Simulation summary

According to DFT-PBEsol, ScIn3O6 [R3] has a cell length a of 5.464 Å, a c lattice constant of 14.50 Å, a density of 6.449 g/cm3, an average nearest-neighbor distance ⟨dNN⟩ of 2.104 Å and an average nearest-neighbor distance around In (CN = 6) of 2.197 Å.
According to HSE06@PBE, the (10-10) surface of wurtzite ZnSe [P63mc] (10.3 Å film) has a VBM depth below vacuum of 6.31 eV. In the lab, ZnSe (F-43m) shows an ionisation energy of 6.7 eV (approximate value).
According to DFT-PBEsol, Ti_In in ordered Sc0.5In0.5N [R-3m] (biaxially strained by +1.6% in the (0001) plane ({111} in cubic notation), 7.69% replaced by titanium) has a cell length a of 3.300 Å, a c lattice constant of 15.35 Å, an average distance from the impurity site to the 6 nearest atoms of 2.210 Å and a volumetric strain based on volume per atom of -0.425 %.
At the DFT-PBEsol level, GaAl2P2As [P3m1] shows a calculated widest band gap in the vicinity of the Fermi level of 1.090 eV and a calculated energy gap between occupied and unoccupied states of 1.090 eV.
According to DFT (LDA), the (110) surface of MnZn [Pm-3m] (6.2 Å film) has a net magnetization of 1.72 Bohr magnetons per atom.
At the DFT-PBEsol level, AlBN2(010) [Pmc21] (5.0-Å-thick slab) shows a VBM depth below vacuum of 6.11 eV.
According to DFT-r2SCAN, ordered InBr0.25Cl0.75 [Cm] has an average nearest-neighbor distance around Br (CN = 5) of 3.153 Å and an average nearest-neighbor distance around Cl (CN = 5) of 3.129 Å.
At the PBE+U level, a neutral Al vacancy in Na2NiAlF7 [Imma] (44-atom cell) shows a total spin magnetic moment of the cell of 11 μB and a maximum site-projected spin moment of 2.091 μB.
According to rVV10, a sheet of MoSTe [Cm] (1 layer) (remark: doubtful) has a VBM depth below vacuum of 5.57 eV.
At the DFT-PBEsol level, RuRh3 [Pm-3m] shows a DOS within ~0.4 eV of EF of 1.225 states/eV per atom, a shear modulus (VRH average) of 189.9 GPa, a Hill-averaged Young's modulus of 473.0 GPa, an enthalpy of mixing ΔH_mix with respect to pure Fm-3m ruthenium and Fm-3m rhodium of 5.571 meV/atom, a Poisson's ratio (Voigt–Reuss–Hill average) of 0.246 and a polycrystalline longitudinal elastic wave velocity vl of 6.671 km s⁻¹.
According to DFT-PBE, ordered CdS0.5Se0.5(11-20) [P3m1] (8.6-Å-thick slab) has a γ_surf of 0.26 J m⁻².
According to DFT-r2SCAN, Ta_Mo in 2H-molybdenum disulfide [P63/mmc] (substitution level 1/8) (remark: doubtful: it includes the strain energy of another functional's geometry) has a substitution energy of -0.55 eV.
At the DFT-r2SCAN level, In_Al[0] in ordered In0.75Al0.25N [Pm] (vs. pure elements, 32 atoms/cell) shows an energy of formation of 2.70 eV.
At the DFT-PBEsol level, C substituting for N in Ca2AuN [P21/m] (1 in 8) shows a cell length a of 3.533 Å, a b lattice parameter of 4.868 Å, a c lattice constant of 9.157 Å, an average distance from the impurity site to the 6 nearest atoms of 2.514 Å and a volumetric strain based on volume per atom of 1.056 %.
At the DFT-r2SCAN level, Sb_Sn (next to 3 Ge and 1 Si) in Sn2SiGe3 [P3m1] (substitution level 1/8) shows a DOS within ~0.4 eV of EF of 0.187 states/eV per atom.
At the MACE-MPA-0+D3(BJ) (machine-learned potential) level, a sheet of In2SeS [P-3m1] (2 layers) shows an energy of cleavage of 0.28 J m⁻².